Crystal  Case  Method  Remark  Result
the transition state for diffusion of O into the Ru(10-11) surface  the most weakly bound atom of an adsorbed layer of 10.6 O atoms/nm² (7 per cell), with the others left on the surface, between its most stable site up to 2.15 Å deep and that 2.15 to 4.3 Å deep  rev-vdW-DF2  -  vibrational frequency of O in the fixed host (lower of two modes across the path) 698 cm⁻¹; vibrational frequency of O in the fixed host (higher of two modes across the path) 746 cm⁻¹
aqueous [SiF₃(SiH₂BH₃)]⁻ → [SiF₃(OSiH₂BH₃)]⁻ conversion by CH₃C(O)OOH with release of CH₃COOH  1 M undissociated species in pure water, implicit solvent only  ωB97M-V/SMD//B3LYP-D4  checked against only a few measurements  Gibbs energy of reaction at 25 °C -528.1 kJ/mol; electronic energy of reaction -535.1 kJ/mol
step from cyclo[C(CH₂CH₃)(O)CHCHCHCH]* and O* (initial state) to cyclo[C(CH₂CH₃)(O)CHCCHCH]* and OH* (final state) on the Ir(100) facet  -  optB88-vdW//rev-vdW-DF2  the same calculation in rev-vdW-DF2 missed its lab check; the barrier may be too low, as DFT didn't follow the whole path  activation barrier from the separately adsorbed reactants 1.33 eV
gaseous In(C13H30N3S)(Me)2 (C13H30N3S has SMILES CC(C)(C)N=S(C)(=NC(C)(C)C)[N-]C(C)(C)C)  from the crystal with space group P21/c, 8 formula units per primitive cell, hypothetical packing copied from the Al analogue, an ordered model of a disordered crystal  rev-vdW-DF2  -  dipole moment 1.31 D; mean In-N bond length 2.237 Å; mean In-C bond length 2.174 Å
indium phosphide (InP)  phosphorus vacancy paired with a silicon-for-indium substitution, charge +1, spin 1/2, about Cs symmetry, nucleus: P with 4 In at 2.55 to 2.57 Å, 6.28 Å from the atom with the most spin, mean of 2 alike  PBEsol on HSE06 geometries  -  net spin on the atom (in its Voronoi cell) 0.020 electrons
hydroxylated m-ZrO₂(1̄11) with 4.5 bridging OH/nm²  band of the Hf-O stretch of O bonded to Hf and three Zr (mixed with the Zr-O stretch of O bonded to Hf and three Zr; Zr-O stretch of O bonded to Hf and Zr; one mode per cell) at the reacting site before the step O-HfCl3* + H2O → O-HfCl2(OH)* + HCl (earlier: HfCl4 binds at O-H and loses Cl as HCl), slab model with a cell area of 1.3 nm²  r2SCAN+rVV10  not checked against measurements; less sure, as it couples to atoms that were held  infrared intensity (per cell, field normal to the surface) 62 km/mol
Ga vacancy near the interface of SiO₂ on polar Al₀.₂₅Ga₀.₇₅N  in Al₀.₂₅Ga₀.₇₅N, 1.2 Å from interface 2 (Al₀.₂₅Ga₀.₇₅N (0001̄), N face, against SiO₂), 4 N neighbours  TASK  one site in one model; a metastable level in HSE06; includes a wider rearrangement of the stack; not converged with the cell's size; the same calculation in HSE06 missed its lab check  transition level above valence band of Al0.25Ga0.75N (+1/0) 1.37 eV
bare Ta(110)  F atom (in F4W; bonded to W, and to Ta of the surface; one of 3 alike) of reacted WF6 (split into F4W (on Ta) and 2 × F (on Ta)), coverage 0.81 per nm²  RPBE ΔSCF on r2SCAN+rVV10 geometries  its lab check passed, but had no case like this; other products may be lower  core-level F 1s binding energy (from the Fermi level, calibrated to one measured line) 685.27 eV
SiH₃CH₃* → CH₃* + SiH₃* on silicon-terminated C54-TiSi₂(111) with 8.8 preadsorbed Si atoms/nm²  periodic surface cell of 1.36 square nanometres  r2SCAN+rVV10//rev-vdW-DF2  the same calculation in rev-vdW-DF2 missed its lab check on clean surfaces' barriers  activation barrier from the adsorbed reactant 1.62 eV; reverse activation barrier from the separately adsorbed products 2.40 eV; energy of the transition state relative to the gas-phase reactant 1.34 eV
pristine copper (111) substrate  C atom (in C2H5N; bonded to 2 H and N) of the adsorbed product of the step NMe2* → MeN=CH2* + H* (earlier: NMe2 is adsorbed alone), coverage = 1.14/nm2  r2SCAN ΔSCF on r2SCAN+rVV10 geometries  its lab check passed, but had no case like this; the product may have lower forms  core-level C 1s binding energy (from the Fermi level, calibrated to one measured line) 285.01 eV
gallium nitride (GaN)  interstitial molybdenum atom, charge +3, spin 3/2, about Cs symmetry, nucleus: Ga with 4 N at 1.94 to 1.96 Å, 3.89 Å from the atom with the most spin  HSE06  -  quadrupole coupling eQVzz/h of ⁶⁹Ga 10.7 MHz; field-gradient asymmetry η 0.36; net spin on the atom (in its Voronoi cell) 0.012 electrons; net s spin on the atom (in its PAW sphere) 0.002 electrons; net p spin on the atom (in its PAW sphere) 0.004 electrons; net d spin on the atom (in its PAW sphere) 0.004 electrons
GeSe (amorphous)  reaction Ge-Se + H2 → Ge-H + H-Se of one molecule with one Ge-Se bond, for cleavage of one representative 2.4 Å bond between the attacked Ge, bound to 2 Se and 2 Ge, and the leaving Se, bridging 2 Ge at 96°  rev-vdW-DF2 on r2SCAN+rVV10 geometries  not checked against measurements; a learned potential made the glass  energy of the molecule beside the bond before it reacts (relative to the free gas and the empty glass) 0.04 eV